DFT results

With GGA-PBEsol, we obtain for TiMoGe4 (110) in F222, No. 22 (8.5 Å thick film) an electron affinity χ of 4.09 eV.